DFT results

Calculations on BaLaCu2Sb2 (P-3m1, #164) with linear response in PBEsol yield an electron-phonon coupling constant λ of 0.38. With r²SCAN, we obtain for Ti2Ga (I4/mcm, #140) a crystal density of 5.52 g/cc, a decomposition energy ΔE_d (compound minus competing phases) of 91 meV/atom, an E_coh per atom of 4.44 eV per atom and a DOS(E_F) of 0.96 per eV per atom.